perovskite SrHfO3 with 2 Ca for Sr in 8 formula units, one quasi-random cell, stress-free, space group P21/m / r2SCAN+rVV10 (remark: not checked against measurements) / maximum oxygen offset with respect to its site in the ideal structure 0.55 Å